Formula	System	Theory	Remark	Atoms-in-molecules (AIM) charge on Hf in the ground state [e]	Final-state partial charge on Hf from Bader analysis, including the charge of the core hole [e]
fluorinated monoclinic HfO$_{2}$(001) surface with 7.6 bridging F atoms per nm²	surface Hf atom (bonded to 5 O and 2 F, and to F of the adsorbate; 1.4 Å below the adsorbate-free surface's top heavy atom) beside intact adsorbed BF3, coverage 0.95 per nm²	r²SCAN on r²SCAN+rVV10 geometries	one of several forms of this termination; the surface is metastable, as it has a lower form	2.72	2.88